Simulation summary

Calculations on a surface Mo atom (bonded to 10 Mo, and to Cl and Ta of the adsorbate; 0.1 Å above the adsorbate-free surface's top heavy atom; one of 2 alike) beside the adsorbed product of the step TaCl5 → TaCl4* + Cl* on clean Mo(110) (coverage = 0.89/nm2) with r2SCAN+rVV10 (remark: the product may have lower forms) yield a shortest Mo–Mo bond length of 2.65 Å, a d_max(Mo–Mo) of 3.18 Å, a Mo(surface)-Cl(adsorbate) bond distance of 2.58 Å and a Mo(surface)-Ta(adsorbate) bond distance of 3.22 Å.